Calculated properties

At the evGW0@PBEsol level, tetragonal Na$_{2}$HgSe$_{2}$ (space group I4/mmm) (+1.6% (001) biaxial strain, out-of-plane dimension fixed) shows a calculated minimum vertical band gap of 3.159 eV. At the DFT (r2SCAN) level, trigonal Y$_{3}$As$_{2}$Bi (space group P-3m1) (+1.6% (0001) biaxial strain, out-of-plane dimension fixed) shows a min. optical phonon freq. at Γ (imag. as negative) of 79.13 cm-1. At the hybrid DFT (HSE06) level, trigonal Ti$_{2}$W$_{3}$CN$_{4}$ (space group P3m1) (remark: doubtful: it includes the strain energy of another functional's geometry) shows a formation enthalpy of -0.80 eV per atom. At the DFT (LDA) level, rhombohedral CsLaIn$_{2}$I$_{6}$ (space group R3) (+1.6% (0001) biaxial strain, out-of-plane dimension fixed) shows a strain energy per atom of 2.156 meV atom⁻¹ and an average in-plane stress (σ$_{xx}$ + σ$_{yy}$)/2 (tensile > 0) of 0.456 GPa. According to DFT (PBEsol), tetragonal PtAu (space group P4/nmm) (2/2 SL) has a basal-plane resistivity due to electron-phonon scattering at room temperature of 9.506 micro-ohm cm, a c-axis electron-phonon resistivity at room temperature of 12.39 micro-ohm cm, a λ$_{e}$-ph of 0.423 and an electron mean free path at room temperature of 11.52 nm. Experiment gives Au0.5Pt0.5 (alloy) a resistivity of 43.5 μΩ cm (quenched single-phase solid solution, approximate maximum near 50% Au). According to WC, tetragonal K$_{2}$TlVSe$_{4}$ (space group I-42m) (+1% [001] uniaxial strain) has a calculated energy gap of 1.20 eV. According to DFT (PBEsol), ZnHfO3 (space group R3c) (+1.5% uniaxial strain along [1-100]) (remark: without LO-TO splitting) has a maximum zone-center phonon frequency (no LO-TO splitting) of 740 cm-1. At the DFT (PBEsol) level, cubic MnFePdGa (space group F-43m) shows a second-order elastic constant C$_{12}$ of 169.5 GPa, a second-order elastic constant C$_{44}$ of 116.4 GPa, a largest on-site spin moment of 3.054 Bohr magnetons, a Hill-averaged Poisson ratio of 0.331, a longitudinal wave velocity of the polycrystalline aggregate of 5.580 km/s and a polycrystalline transverse sound velocity of 2.805 km/s. According to AM05, cubic MoCu$_{3}$ (space group Pm-3m) (in the unit cell of MoZn$_{3}$) has a N(E) within ~0.2 eV of E$_{F}$ of 1.766 states/eV per atom, an average Fermi velocity of 1.684 10⁵ m/s, a degree of spin polarisation around E$_{F}$ of -46.16 % and a largest on-site spin moment of 0.933 Bohr magnetons. At the DFT (PBEsol) level, hexagonal Cu$_{2}$AsTe (space group P-6m2) shows a min. optical phonon freq. at Γ (imag. as negative) of 96.06 cm-1, a basal-plane resistivity due to electron-phonon scattering at room temperature of 16.61 micro-ohm cm, a c-axis electron-phonon resistivity at room temperature of 13.40 micro-ohm cm, a λ$_{e}$-ph of 0.731 and an electron mean free path at room temperature of 5.846 nm. At the r²SCAN+D3(BJ)-ATM level, Hf3SnO8 (space group I-42m) (+1.2% biaxial strain in the (001) plane) shows a min. optical phonon freq. at Γ (imag. as negative) of 47.38 cm-1, an average electronic part of the relative permittivity of 4.698, a static refractive index n(0) averaged over directions of 2.167 and an extraordinary minus ordinary refractive index of -0.109. At the PET-OMAD-S (machine-learned potential) level, Ru5Al3 (space group P-6m2) shows a G$_{H}$ of 42.49 GPa, a VRH-averaged elastic modulus E of 118.0 GPa, a second-order elastic constant C$_{11}$ of 367.7 GPa, a second-order elastic constant C$_{12}$ of 123.9 GPa, a second-order elastic constant C$_{13}$ of 99.59 GPa and a second-order elastic constant C$_{33}$ of 239.3 GPa. At the evGW0@r²SCAN level, trigonal GaPbIO$_{6}$ (space group P312) (under biaxial strain of +1% in the (0001) plane) shows a calculated energy gap of 4.19 eV. According to DFT (PBEsol), NaAsS2 (space group C2/c) has a B$_{0}$ of 26 GPa. According to HSE12+SOC, Ti2V2CN3 (space group Imm2) (remark: doubtful: the cells may be in different spin or electronic states, so their differences needn't come from the stated change) has a N(E) within ~0.2 eV of E$_{F}$ of 0.252 states/eV per atom. At the AFQMC level, cubic KNaLiAlH$_{6}$ (space group F-43m) shows a cohesive energy of 2.465 eV per atom. According to DFT (PBEsol), CaSn3Te4 (space group Pm-3m) has a theoretical density of 6.055 g/cm³, a nearest-neighbor distance averaged over all atoms of 3.144 Å, a lattice constant a of 6.288 Å, an average distance between Sn and its 6 nearest neighbours of 3.144 Å and an average distance between Ca and its 6 nearest neighbours of 3.144 Å. At the PET-OMAD-S (machine-learned potential) level, hexagonal LiAgTe (space group P-6m2) shows a formation enthalpy of -0.34 eV per atom. According to hybrid DFT (HSE06), SnGe3S8 (space group P1) has a theoretical density of 3.069 g/cm³, a nearest-neighbor distance averaged over all atoms of 2.235 Å, a lattice constant a of 5.914 Å, a lattice parameter b of 6.086 Å, a unit-cell parameter c of 10.19 Å and an average distance between Sn and its 4 nearest neighbours of 2.421 Å. According to DFT (PBEsol), A15 Nb$_{3}$Si (space group Pm-3n) (+1% [110] uniaxial strain) has a N(E) within ~0.2 eV of E$_{F}$ of 1.319 states/eV per atom, a strain energy per atom of 1.093 meV atom⁻¹ and a longitudinal stress in uniaxial tension (+) or compression (−) of 2.114 GPa. At the PET-OMat-S (machine-learned potential) level, monoclinic TaWV$_{2}$C$_{4}$ (space group P2/m) shows a B$_{0}$ of 297 GPa. At the MS-B86bl level, tetragonal KTaN$_{2}$ (space group I-42d) shows a hole eff. mass (directional harmonic avg.) of 0.926 m_0. According to DFT (r2SCAN), PtNi (space group R-3m) (remark: without LO-TO splitting) has a maximum zone-center phonon frequency (no LO-TO splitting) of 232 cm-1. At the r²SCAN+rVV10 level, tetragonal GeO (space group I4/m) shows a min. optical phonon freq. at Γ (imag. as negative) of 50.87 cm-1.